DFT results

Ag1 In3 Sb2 Te2 [P-4m2], point defect V_Te⁰, Te-rich regime | r2SCAN+rVV10 | E_form 2.3 eV
Dy2 In1 Rh2 [Immm] | r2SCAN meta-GGA | enthalpy of formation -0.9 eV/atom
Li4YAs2 [R-3m] | r2SCAN meta-GGA | average volume per atom 17 Å3/atom
Sn5Te6 [R-3m] | r2SCAN meta-GGA | B_0 29 GPa
Ca3Sb2Te2S4 [R-3m] | r2SCAN+rVV10 | mass density 4.30 g/cc | signed distance to the hull of all other phases (positive above) 31 meV per atom | E_coh 4.10 eV/atom
B2 Ta2 Ti1 (001) [P4/mbm], slab: large | r2SCAN meta-GGA | ΔE_H* (r2SCAN) -1.257 eV
Zr2InN MAX phase (0001) | r2SCAN meta-GGA (remark: on the Zr side of (0001), next to Zr) | r²SCAN co-adsorption energy of adjacent H2O fragments -3.65 eV
Li1 Mo1 O4 Rb1 (201) [Cc] | r2SCAN+rVV10 | surface energy per unit area 0.5 J m⁻²